{"formula": "amorphous Ga-Zn oxide (Ga:Zn = 1:1)", "case": "Zn atom (neighbours O at 1.91, 1.92, 1.99 and 2.13 Å; nearest metal Zn at 2.77 Å; 3.87 Å from the defect) at an O vacancy (charge +2; the missing O was bonded to 3 Ga; nearest metals Ga at 1.8 Å, Ga at 2.2 Å, Ga at 2.5 Å, Zn at 2.9 Å and Zn at 3.8 Å)", "xc": "r²SCAN", "remark": "not checked against measurements; a learned potential made the glass; includes a lasting rearrangement of the glass; without the cell's charged background, about 0.2 eV higher per unit of positive charge; with the core hole its sign may differ", "initial-state Zn 1s binding-energy shift (relative to its element's mean in the defect-free film) [eV]": 0.31, "initial-state Zn 1s binding-energy shift (relative to the same atom without the defect) [eV]": 0.42}
{"formula": "amorphous Ga-Zn oxide (Ga:Zn = 1:5)", "case": "Zn atom (bonded to 4 O; 3.96 Å from the defect) (the higher in shift of 2 such) at an O vacancy (charge +2; the missing O was bonded to 1 Ga and 3 Zn; nearest metals Zn at 2.3 Å, Zn at 2.4 Å, Zn at 2.5 Å, Ga at 3.1 Å and Zn at 3.4 Å)", "xc": "r²SCAN", "remark": "not checked against measurements; a learned potential made the glass; includes a lasting rearrangement of the glass; without the cell's charged background, about 0.2 eV higher per unit of positive charge; with the core hole its sign may differ", "initial-state Zn 1s binding-energy shift (relative to its element's mean in the defect-free film) [eV]": 0.08, "initial-state Zn 1s binding-energy shift (relative to the same atom without the defect) [eV]": -0.07}
{"formula": "a-InZnO (In:Zn = 2:1)", "case": "Zn atom (bonded to 4 O; 3.68 Å from the defect) at an O vacancy (charge 0; the missing O was bonded to 4 In; nearest metals In at 1.7 Å, In at 2.4 Å, In at 2.5 Å, In at 2.8 Å and Zn at 3.7 Å)", "xc": "r²SCAN", "remark": "not checked against measurements; a learned potential made the glass; includes a lasting rearrangement of the glass; with the core hole its sign may differ", "initial-state Zn 1s binding-energy shift (relative to its element's mean in the defect-free film) [eV]": 0.19, "initial-state Zn 1s binding-energy shift (relative to the same atom without the defect) [eV]": 0.29}
{"formula": "a-InZnO (In:Zn = 5:1)", "case": "Zn atom (bonded to 4 O; 3.94 Å from the defect) at an O vacancy holding two H (charge +2; as one H on metal and a hydroxyl; the missing O was bonded to 2 In and 1 Zn; nearest metals Zn at 1.9 Å, In at 2.3 Å, In at 2.5 Å, Zn at 2.7 Å and In at 3.4 Å)", "xc": "r²SCAN", "remark": "not checked against measurements; a learned potential made the glass; without the cell's charged background, about 0.2 eV higher per unit of positive charge; with the core hole its sign may differ", "initial-state Zn 1s binding-energy shift (relative to its element's mean in the defect-free film) [eV]": 0.21, "initial-state Zn 1s binding-energy shift (relative to the same atom without the defect) [eV]": 0.01}